Calculated properties

Within rVV10, a 2D form of GaSF [Pnnm, no. 58] (1L nanosheet) is found to have an electron effective mass of 0.34 m₀.